Computed values

At the r²SCAN level, Zr$_{\mathrm{Nb}}$ in rhombohedral hafnium niobium carbide HfNbC$_2$ (space group R$\bar{3}$m) (1 of 7 replaced) shows a substitution energy of -0.65 eV. According to HSE06, a slab cut parallel to the (11$\bar{2}$0) plane of zinc selenide (ZnSe) (film thickness ~8 Å) has a theoretical smallest direct gap of 3.099 eV. According to rev-vdW-DF2, a 2D form of trigonal Ni$_2$SbPS$_6$ (space group P31m) (layer number N = 1) has a formation energy of -0.24 eV per atom. At the PBEsol level, rhombohedral Zr-V-Fe compound Zr$_2$V$_3$Fe (space group R$\bar{3}$m) shows a lattice constant a of 5.163 Å and a lattice constant c of 11.95 Å. At the PBE level, neutral Va$_{\mathrm{O}}$ in delafossite LaCuO$_2$ (32 atoms/cell) shows a mean outward shift of the defect site's first shell of neighbours of -0.267 Å and a largest shift of a host atom of 0.267 Å. According to HSE03, S substituting for P (site 3 of 4) in Ga3Al2NP4 (space group R3m) (6.25% S) (remark: doubtful) has a net spin moment of the cell of 0.250 μB and a largest spin moment on one atom of 0.014 μB. According to PBEsol+U, the (1 1 0) rutile titanium dioxide surface (space group P4$_2$/mnm) (9.7 Å thick film) (remark: doubtful: it includes the strain energy of another functional's geometry) has a surface energy of 1.09 J/m². Experimentally, TiO2 (rutile, P42/mnm) has a mean surface energy of 2.2 J/m² (surface enthalpy). According to PW91, a (0001)-oriented surface of sapphire (alumina) (4.4 Å thick film) has an electron affinity of 2.26 eV. Experiment gives Al2O3 (amorphous) an electron affinity of 3 eV. According to PBEsol+SOC, a 2D form of Pb$_5$Ge$_3$Se$_8$ (remark: doubtful) has an electron affinity of 3.37 eV. According to PBEsol, neutral O$_{\mathrm{i}}$ in monoclinic hafnium zirconium nitride HfZr$_5$N$_6$ (space group P2/m) (24 atoms/cell) has a density of states within about 0.4 eV of the Fermi level of 0.283 states/eV per atom. At the PBEsol level, Sb$_{\mathrm{Te}}$ in cubic Hg$_3$Te$_2$Br$_2$ (space group I2$_1$3) (1 of 8 replaced) (remark: doubtful) shows a net spin moment of the cell of 0.997 μB. At the MEAM (force field) level, the (001) surface of PtNi2 (space group P2/m) (12.5 Å film) shows a surface energy of 1.59 J/m². According to revTPSS, Al$_{\mathrm{Si}}$ (next to 4 Hf, 2 Si and 3 Ti) in monoclinic ordered Hf$_{0.5}$Ti$_{0.5}$Si (space group P2$_1$/m) (doped with 25% aluminum) has a density of states within about 0.4 eV of the Fermi level of 0.443 states/eV per atom. According to r²SCAN, cubic Li-Na-Hg compound Li$_2$NaHg (space group Fm$\bar{3}$m) has a theoretical band gap of 0.00 eV. According to r²SCAN, the (11$\bar{2}$0) TiP-type hafnium phosphide surface (7.3 Å thick film) has a surface energy of 1.81 J/m². According to PBE, a slab cut parallel to the (100) plane of vanadium dioxide (VO$_2$) (≈9 Å thick, O → Se substitution at the outermost O sites) has a magnetic moment of 0.36 μB per atom.